DFT results

## tetragonal SnCa4Te5 (space group I4/mmm)
PBEsol results
calculated electronic band gap: 0.66 eV

## tetragonal NbTi2Sb (space group P4/mmm), lattice fixed to that of Hf2NbSb
LDA results
calculated electronic band gap: 0.00 eV

## rhombohedral ordered AgTa0.5Nb0.5O3 (space group R3)
evGW@r2SCAN results
calculated electronic band gap: 3.94 eV

## tetragonal RhMoTi2 (space group P4/mmm), P4/mmm ordered phase, 67% dissimilar pairs
PBEsol results
calculated electronic band gap: 0.00 eV

## tetragonal ordered In0.75Ga0.25As0.75P0.25 (space group P4/mmm), biaxial ε∥ = -1.2%, (001) plane
PBEsol+D3(BJ) results
calculated electronic band gap: 0.00 eV

## rhombohedral Ga2Y2Se (space group R-3m), biaxial ε∥ = +3%, (0001) plane
HSE06 results
calculated electronic band gap: 0.00 eV

## monoclinic C2Br3N (space group P2_1/c), at p = 1.5 GPa
B3LYP results
calculated electronic band gap: 4.75 eV

## orthorhombic Co2Ru2NbTi (space group Imm2), biaxial ε∥ = +0.75%, (010) plane
HSE06 results
calculated electronic band gap: 0.00 eV

## monoclinic In4Ag5Ni (space group C2/m)
HSE06 results
calculated electronic band gap: 0.00 eV

## tetragonal Pd5Pt2Fe7 (space group P4/mmm)
PBEsol+DMFT results
calculated electronic band gap: 0.00 eV

## monoclinic MgSiAsP (space group C2), C2 configuration
ωB97X results
calculated electronic band gap: 6.24 eV

## GeSb2S4 (space group I-4m2), on the lattice of GeSb2Se4
optB88-vdW results
remark: doubtful: so small a gap may close between the k-points
calculated electronic band gap: 0.06 eV